ZrTiGe(001) slab (#139), t_film = 14.8 Å / DFT (r2SCAN) / DOS near EF (about ±0.2 eV) 1.007 states/eV per atom
Sc2Zr3Ni2(110) slab (#12), t_film = 9.3 Å / DFT (r2SCAN) / DOS near EF (about ±0.2 eV) 1.141 states/eV per atom
LaMn2SiN(100) slab (#63), t_film = 5.7 Å / hybrid DFT (HSE06) (remark: not the ground state) / DOS near EF (about ±0.2 eV) 0.307 states/eV per atom / near-EF spin polarization 14.03 % / maximum site-projected spin moment 3.126 μB
WPt3(100) slab (#59), t_film = 4.5 Å / DFT (r2SCAN) / DOS near EF (about ±0.2 eV) 0.705 states/eV per atom
ScTiIr (#189) / DFT (PBEsol) / DOS near EF (about ±0.2 eV) 1.213 states/eV per atom / Voigt–Reuss–Hill shear modulus 32.38 GPa / Hill-averaged Young's modulus 90.36 GPa / elastic tensor component C11 189.7 GPa / elastic tensor component C12 137.7 GPa / elastic tensor component C13 113.3 GPa
Ti2CoNiSi2(010) slab (#26), t_film = 6.9 Å / DFT (PBEsol) / DOS near EF (about ±0.2 eV) 0.943 states/eV per atom
RuRhNi2(100) slab (#119), t_film = 7.2 Å / hybrid DFT (HSE06) / DOS near EF (about ±0.2 eV) 1.021 states/eV per atom
Hf4AuSnN2 (P-6m2), (11-20) surface, 8.1 Å film / hybrid DFT (HSE06) / DOS near EF (about ±0.2 eV) 0.364 states/eV per atom
ZrCu2Ga(110) slab (#225), t_film = 6.5 Å / DFT-LDA / DOS near EF (about ±0.2 eV) 0.617 states/eV per atom
Ca3Mg2In3(100) slab (#71), t_film = 11.7 Å / DFT (r2SCAN) / DOS near EF (about ±0.2 eV) 0.576 states/eV per atom
BaPt2CuGa4 (R-3m) / DFT (r2SCAN) / DOS near EF (about ±0.2 eV) 0.400 states/eV per atom
YAuCuIn(110) slab (#216), t_film = 7.1 Å / DFT (PBEsol) / DOS near EF (about ±0.2 eV) 0.585 states/eV per atom
Sc2TiZn6(10-10) slab (#191), t_film = 19.2 Å / DFT (PBEsol) / DOS near EF (about ±0.2 eV) 0.824 states/eV per atom / near-EF spin polarization -2.03 % / maximum site-projected spin moment 0.295 μB
BaZrIr(100) slab (#129), t_film = 11.7 Å / r2SCAN+SOC / DOS near EF (about ±0.2 eV) 1.145 states/eV per atom
Mn3Co, (0001) film, about 8 Å thick, with Ni for the outermost Co / DFT-LDA / DOS near EF (about ±0.2 eV) 1.153 states/eV per atom
Ti2WB2, (100) film, about 9 Å thick (on the ordered crystal's own axes), with Zr for the outermost Ti / optB86b-vdW / DOS near EF (about ±0.2 eV) 0.626 states/eV per atom